compound, space group, system, functional, remark, magnetization M [μ_B/atom]
Y2FeAu, P4/mmm, "+1.5% biaxial strain in the (001) plane, other dimensions held", DFT (PBEsol), doubtful, 0.32